formula	system	theory	remark	charge state stable throughout the band gap of amorphous InGaZn4O7 [e]
hydrogen interstitial close to the amorphous Al2O3/amorphous InGaZn4O7 interface	on the a-InGaZn4O7 side, 4.4 Å from interface 2, bonds: 1 O at charge +1, 1 In and 1 Zn at charge -1	DFT (r2SCAN)	one site in one model; shallow levels aren't counted	1
O-vacancy defect near the interface of an amorphous HfO2 film on amorphous InGaZn4O7	a-InGaZn4O7 side, 5.1 Å from interface 2, local coordination 2 Ga + 2 Zn	DFT (r2SCAN)	one site in one model; shallow levels aren't counted; the defect moves or rebonds away from this site; a lower structure may be missing	2